Compound  System  Functional  Remark  Result
nitrogen-on-oxygen substitutional defect in InGaZnO₄ (amorphous, low density, 4.75 g/cm³)  at an O site originally bonded to Ga at 1.82 Å, In at 2.06 Å, In at 2.11 Å, Fermi level at the conduction band minimum, against ½N2 and ½O2  HISS  a learned potential made the glass; not checked against measurements, and a related check on crystals missed; one site in one model  formation energy (charge +1) 6.41 eV; formation energy (charge -1) 4.34 eV
Cl_O defect in a-In-Zn-O (In/Zn = 1/5)  at an O site originally bonded to Zn at 1.96 Å, Zn at 1.98 Å, Zn at 2.00 Å, In at 2.23 Å, Fermi level at the conduction band minimum, against ½Cl2 and ½O2  DFT-r2SCAN  a learned potential made the glass; not checked against measurements; one site in one model; in a larger cell the conduction band may take its electrons; includes a lasting rearrangement of the glass  formation energy (charge -1) 4.62 eV
SiClN(C(CH3)(NCH3))(CH3) adsorbed on Si-terminated MnP-type RhSi(011) (axes b < a < c)  -  r²SCAN+rVV10//rev-vdW-DF2  the same calculation in rev-vdW-DF2 missed its lab check  formation energy (against CH4(g), NH3(g), SiH4(g), HCl(g) and H2(g)) 0.93 eV
CH₃C(CH₂)CC(CH₂)CH₃(ads) on Ru(101̄1)  -  optB88-vdW//rev-vdW-DF2  the same calculation in rev-vdW-DF2 missed its lab check  formation energy (against CH4(g) and H2(g)) 4.11 eV
O vacancy in the vicinity of the a-Al₂O₃/a-ZrO₂ interface  0.9 Å into the amorphous Al2O3 from interface 1, at a site bonded to 2 Al + 1 Zr, Fermi level at the VBM of amorphous ZrO2, against O2 molecules  HISS  one site in one model; includes a wider rearrangement of the stack; not converged with the cell's size; not checked against measurements  formation energy (charge +1) 2.33 eV; formation energy (charge 0) 6.64 eV
an O vacancy holding one H in amorphous In-Ga-Zn oxide (In:Ga:Zn = 1:3:2)  mean over sites, Fermi level at the conduction band minimum, against ½O2 and ½H2  HSE06 (relaxed in HSE06)  a learned potential made the glass; not checked against measurements; some of its traps are shallow in r2SCAN, and may ionise in a larger cell  formation energy (charge -1) 4.44 eV
N(CH₃)₂* on Si-terminated IrSi(011) (setting with b < a < c)  -  rev-vdW-DF2  this method missed its lab check  formation energy (against CH4(g), NH3(g) and H2(g)) 0.75 eV
cyclo[C(CH)CHCHCHCH] adsorbed on Ir(211)  -  RPBE//rev-vdW-DF2  the same calculation in rev-vdW-DF2 missed its lab check  formation energy (against CH4(g) and H2(g)) 6.91 eV